Formula, Symmetry, Case, Theory, Remark, Anisotropic hf constant b(¹⁸¹Ta) (defined by A∥ = a + 2b) [MHz]
monoclinic HfO₂, P2₁/c, "Ta_Hf–N_O complex, charge -1, spin 1/2, on the O site with 4 Hf at a mean 2.20 Å, about C1 symmetry, nucleus: Ta with 6 O at 2.05 to 2.24 Å and 1 N at 2.12 Å, part of the defect and with the most spin", r²SCAN on HSE06 geometries, "transition-metal guests' couplings missed their lab check; the orbital term is left out, and may be large; the isotropic part lacks core polarization; in a test radical the isotropic part was over 25% off the all-electron value", -51.7